Task: estimate the DFT (PBE) result for EuMg2In5 (P4/mmm).
Answer: crystallographic density Dx 6.35 g/cm^3, E_hull (compound itself excluded from the hull) 12 meV atom⁻¹, atomisation energy per atom 2.31 eV atom⁻¹ and DOS at the Fermi level 0.57 per eV per atom